Computed values

Bi2Sb2S3Te3 (R-3m), under +6.75% shear between [1-100] and [0001] by PET-MAD-S 1.6+D3(BJ) (machine-learned potential) → strain energy 8.680 meV per atom, shear stress 1.379 GPa
CV2 (P-3m1), uniaxially strained by +2.4% along [11-20] by PET-MAD-S 1.6 (machine-learned potential) → strain energy 6.877 meV per atom, tension-positive uniaxial stress 8.159 GPa
Cd2Zn2S3Se (Cmm2), +3.6% uniaxial strain along [010] by MACE-MPA-0 (machine-learned potential) → strain energy 5.449 meV per atom, tension-positive uniaxial stress 2.007 GPa
ZnCd2C3N6 (C2/m), +1% biaxial strain in the (010) plane by PBEsol → strain energy 1.654 meV per atom, average in-plane normal stress (+ tensile, − compressive) 2.176 GPa
MgZn2O3 (P3m1), +4.5% equibiaxial strain in (0001) by PET-OMat-S+D3(BJ) (machine-learned potential) → strain energy 35.66 meV per atom, average in-plane normal stress (+ tensile, − compressive) 10.12 GPa
Rb2Sc2F4Br3Cl (I4mm), -4.5% biaxial strain parallel to (001), zero out-of-plane strain by LDA → strain energy 53.44 meV per atom, average in-plane normal stress (+ tensile, − compressive) -9.172 GPa
hexagonal graphite (carbon), uniaxially strained by +2% along [1-100] by LDA → strain energy 11.09 meV per atom, tension-positive uniaxial stress 20.39 GPa
SnGe2Si5 (Pmm2), -1.2% equibiaxial strain in (100) by r²SCAN → strain energy 3.831 meV per atom, average in-plane normal stress (+ tensile, − compressive) -2.315 GPa
Zn5S2Se3 (Imm2), +1.2% uniaxial strain along [010] by r²SCAN → strain energy 0.833 meV per atom, tension-positive uniaxial stress 1.034 GPa
SnGeSeTe (P21/m), +2% uniaxial strain along [010] by optB88-vdW → strain energy 1.434 meV per atom, tension-positive uniaxial stress 0.788 GPa
Hg5Se2Te3 (R3m), uniaxially strained by -0.75% along [1-100] by HSE06 → strain energy 0.271 meV per atom, tension-positive uniaxial stress -0.369 GPa
geikielite (magnesium titanate) (R-3), -4.5% strain along the [0001] axis, no transverse cell relaxation by r²SCAN → strain energy 20.23 meV per atom, tension-positive uniaxial stress -13.88 GPa
ZrMnCoGe (F-43m), -3% biaxial strain in the (001) plane by SevenNet-0 (machine-learned potential) → strain energy -3.473 meV per atom, average in-plane normal stress (+ tensile, − compressive) 1.387 GPa
BaP3 (C2/m), +1% biaxial strain in the (100) plane by r²SCAN → strain energy 1.258 meV per atom, average in-plane normal stress (+ tensile, − compressive) 0.864 GPa
zinc-blende BP (F-43m), +1% uniaxial strain along [110] by PBEsol → strain energy 1.308 meV per atom, tension-positive uniaxial stress 3.722 GPa
sphalerite-type cadmium selenide, -2% equibiaxial strain in (110) by r²SCAN-L → strain energy 5.498 meV per atom, average in-plane normal stress (+ tensile, − compressive) -1.327 GPa
GaAlB2P4 (Amm2), -2% equibiaxial strain in (001) by r²SCAN → strain energy 9.266 meV per atom, average in-plane normal stress (+ tensile, − compressive) -4.862 GPa
In3GaN2As2 (Cm), +1% equibiaxial strain in (010) by HSE06 → strain energy 2.180 meV per atom, average in-plane normal stress (+ tensile, − compressive) 1.732 GPa
Cd3ZnO4 (P-43m), +1% biaxial strain parallel to (110), zero out-of-plane strain by r²SCAN+D3(BJ)-ATM → strain energy 2.359 meV per atom, average in-plane normal stress (+ tensile, − compressive) 2.488 GPa
barium zincate (BaZnO2) (Cmcm), +3% equibiaxial strain in (010) by PET-OMAD-S (machine-learned potential) → strain energy 12.30 meV per atom, average in-plane normal stress (+ tensile, − compressive) 4.290 GPa
MgSe (R3m), +0.8% uniaxial strain along [1-100] by r²SCAN → strain energy 0.252 meV per atom, tension-positive uniaxial stress 0.400 GPa
Ga3AlP2Sb2 (Cmm2), uniaxially strained by +1.5% along [001] by BLYP → strain energy 1.266 meV per atom, tension-positive uniaxial stress 1.010 GPa
Sr2Lu2Cu2Se3S3 (Cm), uniaxially strained by +3% along [010] by PBEsol → strain energy 6.836 meV per atom, tension-positive uniaxial stress 3.356 GPa
LaPbO2Br (I4mm), +2% biaxial strain parallel to (001), zero out-of-plane strain by r²SCAN → strain energy 7.644 meV per atom, average in-plane normal stress (+ tensile, − compressive) 2.623 GPa
TaVIr6Al4 (I4/mmm), -1.2% uniaxial strain along [001] by SevenNet-0 (machine-learned potential) → strain energy 0.507 meV per atom, tension-positive uniaxial stress -0.921 GPa
CdZn3Se3Te (Cm), -3% uniaxial strain along [001] by Stillinger-Weber (force field) → strain energy 6.003 meV per atom, tension-positive uniaxial stress -2.500 GPa
PtNi (R-3m), +1% biaxial strain in the (11-20) plane, other dimensions held by MEAM (force field) → strain energy 4.080 meV per atom, average in-plane normal stress (+ tensile, − compressive) 4.818 GPa
Sc3Al2N5 (R-3m), +2% biaxial strain in the (0001) plane by r²SCAN-L → strain energy 12.52 meV per atom, average in-plane normal stress (+ tensile, − compressive) 10.27 GPa
MgZn3Te4 (P-43m), -1.5% biaxial strain in the (110) plane by r²SCAN → strain energy 3.595 meV per atom, average in-plane normal stress (+ tensile, − compressive) -1.294 GPa
insoluble anhydrite (calcium sulfate), uniaxially strained by -1.6% along [100] by PET-OMat-S (machine-learned potential) → strain energy 1.151 meV per atom, tension-positive uniaxial stress -1.789 GPa
CsTlO2 (R-3m), -2.25% biaxial strain in the (0001) plane, other dimensions held by LDA → strain energy 13.20 meV per atom, average in-plane normal stress (+ tensile, − compressive) -5.740 GPa
ZrSn3S7Se (P3m1), under +1.12% shear between [11-20] and [1-100] by PET-MAD-S 1.6+D3(BJ) (machine-learned potential) → strain energy 0.418 meV per atom, shear stress 0.513 GPa